{"compound": "AuIn", "space_group": "P2_1/m, monoclinic", "method": "PBEsol", "cell volume per atom [Å^3/atom]": 20.5}